DFT results

bare CoSi2(111), ending in a Si-Co-Si trilayer, surface Co atom (bonded to 7 Si, and to Ta of the adsorbate; 0.3 Å below the adsorbate-free surface's top heavy atom) beside intact adsorbed TaCl5, coverage 0.91 per nm² by r2SCAN+rVV10 (remark: at best metastable, as a reacted form is lower) => shortest bond length Co-Si 2.23 Å, longest bond length Co-Si 2.51 Å, bond length Co-Ta (to the adsorbate) 2.58 Å